Computed values

crystal	symmetry	system	theory	C–Si separation averaged over 3 neighbours of the defect's carbon atom (64-site supercell, single-k-point sampling) [angstrom]	Al–C bond length at the defect (64-site supercell, single k-point) [angstrom]
diamond cubic elemental silicon	#227	aluminum substitutional next to a carbon substitutional (AlSi–CSi), charge state -1, C_3v symmetry	RPBE at r²SCAN's lattice	1.984	2.096